First-principles data

Formula	Symmetry	Method	ΔE relative to I4/mmm [meV atom⁻¹]
tantalum pentoxide	No. 55	DFT (PBEsol)	-55.50
niobium pentoxide	No. 10	DFT (PBEsol)	-122.5